Calculated properties

At the PBEsol level, rhombohedral Al4 Ca2 O9 Sr1 in R32 shows an effective mass of electrons of 0.59 mₑ. According to PBEsol, tetragonal B1 Mg2 N3 Zn1 in I4/mmm has a cell parameter a of 4.340 Å, a lattice constant c of 15.53 Å, a crystallographic density D_x of 3.787 g/cc and a mean distance to the closest neighbouring atom of 1.738 Å. At the PBEsol level, trigonal Cd2 S5 Te1 Zn4 in P3 shows an atomic volume of 22.2 A^3/atom. At the PBEsol+DMFT level, TiNiSi-type MnCoGe shows a maximum dynamically screened moment of a d shell in the paramagnetic state of 3.261 Bohr magnetons and a largest instantaneous d-shell magnetic moment of 3.471 Bohr magnetons. When SrTe (rock-salt, Fm-3m) at ambient pressure is measured, the density is 4.83 g/cm³. At the HSE06 level, CsCl-type SrTe (at 2 GPa) shows a cell parameter a of 4.004 Å, a crystallographic density D_x of 5.567 g/cc, a mean distance to the closest neighbouring atom of 3.468 Å, a smallest first-neighbour distance of tellurium of 3.468 Å, a first-shell Te bond distance (max.) of 3.468 Å and a relative volume change of -4.623 %. According to MACE-MPA-0 (machine-learned potential), Mn4CoIr3 in I4/mmm has a minimum optical phonon frequency ω_min at the Γ point (imaginary modes negative) of 109.2 cm^-1. According to BLYP, RbHgTlCl6 in P312 has an effective mass of electrons of 0.75 mₑ. At the PBEsol level, triclinic As2 Cr1 S4 in P-1 shows a crystallographic density D_x of 4.145 g/cc, a mean distance to the closest neighbouring atom of 2.421 Å, a cell parameter a of 6.926 Å, a unit-cell parameter b of 6.960 Å, a lattice constant c of 7.105 Å and an average As-site bond length (9 nearest neighbors) of 2.846 Å. At the HSE06 level, trigonal Ba3 Mg4 Sb6 Zn2 in P31m (-2.4% uniaxial strain along [11-20]) shows a calculated E_gap of 0.96 eV. According to rVV10, triclinic C30H20 in P-1 has a calculated E_gap of 1.43 eV. According to PBEsol, Sc6Al2O in Fm-3m has a D(E) averaged from about 0.2 eV below to about 0.2 eV above E_F of 0.950 states/eV per atom, a VRH shear modulus G of 52.85 GPa, a Hill Young's modulus E_H of 131.2 GPa, a stiffness matrix element C11 of 135.7 GPa, a stiffness matrix element C12 of 58.83 GPa and a stiffness matrix element C44 of 65.42 GPa. At the r²SCAN level, trigonal Ag5 Al3 in P3m1 shows an atomic volume of 16.7 A^3/atom. According to r2SCAN+D3(BJ), monoclinic Mo3 Se6 Te2 Ti1 in Cm has an atomic volume of 22.1 A^3/atom. According to r2SCAN-L, MgRhNiIn in F-43m has a D(E) averaged from about 0.2 eV below to about 0.2 eV above E_F of 0.567 states/eV per atom and a mean Fermi speed of 4.402 10⁵ m/s. At the HSE06+D3 level, triclinic C4H10N4Te2 in P-1 (at 4 GPa) shows an effective mass of electrons of 2.43 mₑ. At the PBEsol level, monoclinic Au5 Ni1 in C2/m shows an E_form of 0.04 eV per atom.